K2TaNbO6 (P4mm), +2% biaxial strain in the (001) plane by GW (G₀W₀@PBE) → calculated Eg^dir 3.096 eV
CsYAl8 (C2/m) by PET-OMAD-S (machine-learned potential) → lowest zone-centre optic mode frequency (negative when imaginary) 74.49 1/cm
ZnSnSi2O7 (C2) by PBEsol → me* 0.38 m_e
Hf5CrN6 (P4/mmm), cell parameters taken from Hf5TiN6 by PBEsol → net magnetization 0.21 Bohr magnetons per atom
InGa3N4 (P3m1), -2.4% uniaxial strain along [0001] by PBE → me* 0.11 m_e
Hf2ZrTiO8 (I-42m), +1% uniaxial deformation along [110] by PET-OMAD-S (machine-learned potential) → V/N 10.8 Å3/atom
Zr2Ni3Si4 (Cmce) by PBE → a 5.206 Å, unit-cell parameter b 13.78 Å, cell parameter along the c axis 6.901 Å
LaYAl2O6 (R32), biaxial ε∥ = +1.2%, (0001) plane by PBEsol → E(ε) − E(0) 4.035 meV/atom, average of the two in-plane principal stresses (tension taken as positive) 5.379 GPa
Al3S4 (Fd-3m) by vdW-DF-C09 → E_f -1.18 eV per atom
t-HfO2, biaxial ε∥ = -2%, (110) plane by GW (G₀W₀@PBE) → calculated band gap 6.22 eV; vs measured: unstrained HfO2 (amorphous): band gap 5.7 eV (electron energy loss spectroscopy)
Fe (Fm-3m) by PBEsol (remark: doubtful) → mean density of states in a window of roughly ±0.2 eV centred on EF 1.599 states/eV per atom, average band velocity magnitude at EF 3.787 10⁵ m/s, Voigt–Reuss–Hill shear modulus 196.4 GPa, polycrystalline Young's modulus (Hill) 489.9 GPa, elastic stiffness coefficient c11 480.9 GPa, elastic stiffness coefficient c12 244.2 GPa; vs measured: Fe (α, Im-3m): shear modulus 81.4 GPa, Young's modulus 210 GPa (293 K)
MgCdTe2 (P-4m2) by PBEsol → calculated Eg^dir 1.424 eV